Computed values

[harmonic transition-state theory on RPBE//rev-vdW-DF2] reaction cyclo[CH(SiH₃)CHCHCHCH]* → (Cp)* + SiH₃* on Co/Si-terminated CoSi(100) (remark: it probably has a faster way to split): log10 of the forward rate constant in s⁻¹ (200 °C) = 5.2, log10 of the forward rate constant in s⁻¹ (300 °C) = 6.5, log10 of the forward rate constant in s⁻¹ (400 °C) = 7.5, log10 of the backward rate constant in s⁻¹ (300 °C, per site at unit coverages) = 4.3, log10 of the reaction probability per collision from the gas (300 °C) = -5.8